Crystal	Case	Theory	Remark	Mean cation–anion relative polar displacement along the plane normal in the bulk [Å]
a shorted capacitor of polar (Pca21) Hf0.5Zr0.5O2 (001) between W(110) electrodes	8 cation planes thick, ordered alloy, bcc W strained to fit the film, abrupt single-domain model, polarization counted from cubic fluorite, with Ru in place of the metal of the electrode's first plane at its top interface, polarized toward the top interface	r²SCAN+rVV10	not checked against measurements	0.29